| crystal | symmetry | method | result |
|---|---|---|---|
| Zr3Pd2ZnAl3 | P-62m | DFT-r2SCAN | energy of formation -0.62 eV/atom |
| Cs2BaZnF6 | Fm-3m | DFT-r2SCAN | volume 19.3 Å³/atom |